aqueous [SbOF2(OH)3]²⁻, octahedral, singlet by B3LYP-D4/C-PCM with no outer waters → shortest bond length from Sb to F 2.028 Å, longest bond length from Sb to F 2.039 Å, bond length from Sb to oxo 1.898 Å, shortest bond length from Sb to hydroxide 2.018 Å, longest bond length from Sb to hydroxide 2.037 Å